Computed values

## monoclinic FeNi2Te3 [P2_1/m, no. 11]
r2SCAN+rVV10 results
magnetization: 0.25 T
P(EF): 35 %

## orthorhombic YbLa2H8 [Immm, no. 71]
r2SCAN results
magnetization: 0.010 T
P(EF): -76 %

## cubic AgIrEuH6 [F-43m, no. 216]
r2SCAN results
magnetization: 0.87 T

## monoclinic WLiP2O7 [P2_1, no. 4]
r2SCAN+U results
magnetization: 0.25 T

## rhombohedral Pu3CdRb4S8 [R-3m, no. 166]
r2SCAN+rVV10 results
magnetization: 0.37 T
P(EF): 100 %

## monoclinic MnGdCl6 [C2, no. 5]
r2SCAN+U+rVV10 results
magnetization: 0.17 T

## orthorhombic MoCrO4 [Cmmm, no. 65]
r2SCAN+U results
magnetization: 0.73 T

## tetragonal MnTi2 [I4/mcm, no. 140]
r2SCAN results
magnetization: 0.12 T
P(EF): 36 %